| Formula | Symmetry | Functional | DOS(E_F) [per eV per atom] |
|---|---|---|---|
| CoPd6Cu | #225 | r²SCAN | 1.13 |